Task: estimate the RPBE ΔSCF on r²SCAN+rVV10 geometries result for a surface Ti atom (bonded to 5 N, and to N of the adsorbate; 0.1 Å below the adsorbate-free surface's top heavy atom) beside intact adsorbed trimethyl(pyrrolidino)silane on TiN(100) (clean surface) (adsorbed at an areal density of 0.86/nm²) (remark: its lab check passed, but had no case like this; its calibration, in a metal, may not carry over).
Answer: core-level Ti 2p3/2 binding energy (from the Fermi level, calibrated to one measured line) 454.90 eV

Task: estimate the PBEsol ΔSCF on r²SCAN+rVV10 geometries result for a Ti atom (in Cl3Ti; bonded to 3 Cl, and to 2 Si and 2 Ti of the surface) of reacted TiCl4 (split into Cl3Ti (on Si and Ti) and Cl (on Ti)) on clean C54-TiSi$_{2}$(001) (adsorbed at an areal density of 0.64/nm²) (remark: its lab check passed, but had no case like this; the thin slab distorts; the surface is metastable, as it has a lower form; its calibration, in a metal, may not carry over; other products may be lower; less sure for a transition metal in a compound).
Answer: core-level Ti 2p3/2 binding energy (from the Fermi level, calibrated to one measured line) 454.36 eV

Task: estimate the LAK ΔSCF on r²SCAN geometries result for a Ti atom (bonded to 1 C at 2.03 Å and 5 N at 2.06 to 2.25 Å; bonded to the added C; in the electrode's outer plane) at C on O's site (2.2 Å into the monoclinic HfO2(010) from the electrode's outer plane) in a stack of m-phase HfO$_{2}$(010) film between TiN(001) contacts (remark: atoms' shifts narrowly missed their lab check; one small model of the interface; the stack has a lower, rebuilt form; includes a wider rearrangement of the stack).
Answer: core-level Ti 2p3/2 binding energy (from the Fermi level, calibrated to one measured line) 455.32 eV and core-level Ti 2p binding-energy shift (relative to the mean line inside the electrode without the defect) 0.35 eV

Task: estimate the HSE06 ΔSCF on r²SCAN+rVV10 geometries result for a surface Ti atom (bonded to 5 O, and to Br of the adsorbate; 0.5 Å below the adsorbate-free surface's top heavy atom) beside reacted HBr (split into Br (on Ti) and H (on O)) on bare, unpassivated (101) surface of the anatase polymorph of TiO$_{2}$ (adsorbed at an areal density of 0.86/nm²) (remark: its lab check passed, but had no case like this; its calibration, in a metal, may not carry over; other products may be lower; less sure for a transition metal in a compound).
Answer: core-level Ti 2p3/2 binding energy (from the vacuum level of the adsorbate-free surface, calibrated to one measured line) 463.50 eV

Q: What does r²SCAN ΔSCF give for a Ti atom (bonded to 5 N at 1.98 to 2.12 Å; in the electrode's outer plane against the amorphous SiO2) in a stack of a-HfO$_{2}$ and a-SiO$_{2}$ between two TiN(001) electrodes (+1.7 O/nm²) (remark: atoms' shifts narrowly missed their lab check; one small model of the interface)?
A: The core-level Ti 2p3/2 binding energy (from the Fermi level, calibrated to one measured line) is 455.31 eV and the core-level Ti 2p binding-energy shift (relative to the mean line inside the electrode) is 0.19 eV.